Simulation summary

a shorted capacitor of polar (Pca21) Hf0.5Zr0.5O2 (111) between Ru(0001) electrodes (6 cation planes thick, ordered alloy, hcp Ru strained to fit the film, abrupt single-domain model, polarization counted from cubic fluorite, with Nb in place of all the outermost cations and 1/2 O added for each outermost cation at its top interface, polarized away from the top interface, at the interface that the polarization points away from) was studied in r2SCAN+rVV10 (remark: not checked against measurements; the film reconstructed here), where its interfacial O–Ru contact density (O in the film, Ru in the electrode) equals 11.0 per nm², its minimum d(O–Ru) across the interface (film O, electrode Ru) equals 1.94 Å, its mean interfacial bond length between film O and electrode Ru equals 2.18 Å, its interfacial Nb–Ru contact density (Nb in the film, Ru in the electrode) equals 6.6 per nm², its minimum d(Nb–Ru) across the interface (film Nb, electrode Ru) equals 3.54 Å and its mean interfacial bond length between film Nb and electrode Ru equals 3.65 Å.